First-principles data

Task: estimate the r²SCAN result for monoclinic Pb3Si3N8 (#6) (on the lattice of Ge3Si3N8).
Answer: calculated direct gap Eg,dir 1.004 eV

Q: What does r²SCAN give for a sheet of WSSe (-0.8% biaxial strain in its plane) (remark: doubtful)?
A: The ionisation energy is 5.95 eV.

Task: estimate the GGA-PBE result for tetragonal Sr3Ti2SnO9 (#123).
Answer: calculated direct gap Eg,dir 2.254 eV

Task: estimate the GGA-PBE result for monoclinic In4NPAs2 (#6).
Answer: lattice constant a 6.750 Å, b-axis lattice constant 4.116 Å, c lattice constant 7.173 Å, mass per unit volume 5.451 g cm⁻³, ⟨dNN⟩ 2.416 Å and interaxial angle β in the conventional cell 90.39 °